First-principles data

Task: estimate the r²SCAN+rVV10 result for GaNaSSe [Cc].
Answer: hole eff. mass (5° from ab-plane normal) 0.43 m_e, hole effective mass along the b axis 0.98 m_e and valence-band hole effective mass at an angle of 5° to a 1.4 m_e

Q: What does r²SCAN+rVV10 give for Rb2NaInBr6 [I4/m]?
A: The hole effective mass m_h* in the (001) plane is 3.9 m_e and the effective hole mass along the crystallographic c axis is 1.4 m_e.

Task: estimate the r²SCAN+rVV10 result for C26H20N2O4S4 [P-1].
Answer: valence-band hole effective mass at an angle of 6° to a 4.0 m_e and m_h* (9° from b*) 7.3 m_e

Task: estimate the r²SCAN result for BaS3V [Pnma].
Answer: m*_h,a 2.5 m_e, hole effective mass along the b axis 4.4 m_e and effective hole mass along the crystallographic c axis 22 m_e

Q: What does r²SCAN give for Cs2F12Rh3Tl [R-3m]?
A: The hole effective mass m_h* in the (001) plane is 11 m_e and the effective hole mass along the crystallographic c axis is 3.2 m_e.

Q: What does r²SCAN+rVV10 give for K2CaCeTe4 [P2/m]?
A: The hole effective mass along the b axis is 0.78 m_e, the hole effective mass perpendicular to the bc plane is 1.6 m_e and the effective hole mass along the crystallographic c axis is 4.2 m_e.

Task: estimate the r²SCAN+U result for BiGaMnO5 [Pbam].
Answer: effective hole mass along the crystallographic c axis 1.6 m_e, m*_h,a 3.5 m_e and hole effective mass along the b axis 6.2 m_e

Task: estimate the r²SCAN+rVV10 result for C12H15ClO3 [P21].
Answer: hole effective mass along the b axis 3.2 m_e, hole effective mass m_h* at 5° from the (100) normal 4.7 m_e and valence-band hole effective mass at an angle of 5° to c 24 m_e

Task: estimate the r²SCAN result for ordered RbMg1.5Cd0.5F6 [R-3m].
Answer: hole effective mass m_h* in the (001) plane 4.2 m_e

Q: What does r²SCAN+U give for MnO12P3TiZn [Cc]?
A: The hole effective mass m_h* at 10° from the (100) normal is 2.5 m_e, the hole effective mass along the b axis is 3.4 m_e and the valence-band hole effective mass at an angle of 10° to c is 4.0 m_e.

Task: estimate the r²SCAN+rVV10 result for CsKCa2Sb2 [P4mm].
Answer: hole effective mass m_h* in the (001) plane 3.3 m_e and effective hole mass along the crystallographic c axis 3.4 m_e

Task: estimate the r²SCAN+U result for Mn6(PO4)4·H2O [Cc].
Answer: hole effective mass along the b axis 5.5 m_e and hole effective mass m_h* at 4° from the (100) normal 15 m_e

Q: What does r²SCAN give for Ca4RuO6 [R-3c]?
A: The hole effective mass m_h* in the (001) plane is 3.5 m_e and the effective hole mass along the crystallographic c axis is 1.2 m_e.

Task: estimate the r²SCAN+rVV10 result for Cl6FrH [C2/m].
Answer: valence-band hole effective mass at an angle of 5° to a 3.3 m_e, hole eff. mass (5° from ab-plane normal) 9.5 m_e and hole effective mass along the b axis 16 m_e

Q: What does r²SCAN+rVV10 give for NpRbS2 [R-3m]?
A: The hole effective mass m_h* in the (001) plane is 0.77 m_e and the effective hole mass along the crystallographic c axis is 6.0 m_e.

Q: What does r²SCAN+rVV10 give for GePuS4Tl [P-1]?
A: The m_h* (15° from b*) is 13 m_e and the valence-band hole effective mass at an angle of 15° to a is 47 m_e.

Q: What does r²SCAN+rVV10 give for RbSmTe2 [R-3m]?
A: The hole effective mass m_h* in the (001) plane is 0.38 m_e and the effective hole mass along the crystallographic c axis is 2.4 m_e.

Q: What does r²SCAN+rVV10 give for TlAuBr6 [P-1]?
A: The valence-band hole effective mass at an angle of 3° to a is 1.6 m_e, the hole effective mass m_h* at 16° to the [011] axis is 5.5 m_e and the hole effective mass m_h* at 9° to the [01−1] axis is 11 m_e.

Q: What does r²SCAN+U give for B2MnO6Pb2 [C2/m]?
A: The hole eff. mass (6° from ab-plane normal) is 28 m_e and the hole effective mass along the b axis is 32 m_e.

Q: What does r²SCAN+rVV10 give for C4H13Na5O16P2 [C2/c]?
A: The hole effective mass along the b axis is 30 m_e and the hole eff. mass (12° from ab-plane normal) is 50 m_e.

Task: estimate the r²SCAN+rVV10 result for BaSbSe2F [P4/nmm].
Answer: hole effective mass m_h* in the (001) plane 0.052 m_e and effective hole mass along the crystallographic c axis 12 m_e

Q: What does r²SCAN+U give for CaMg30MnO32 [P4/mmm]?
A: The effective hole mass along the crystallographic c axis is 0.88 m_e.

Task: estimate the r²SCAN+rVV10 result for Al2MgSe4 [I-4].
Answer: hole effective mass m_h* in the (001) plane 2.4 m_e and effective hole mass along the crystallographic c axis 1.8 m_e

Q: What does r²SCAN give for Cl2Cs2F4Ru [Fmmm]?
A: The m*_h,a is 5.5 m_e and the effective hole mass along the crystallographic c axis is 5.7 m_e.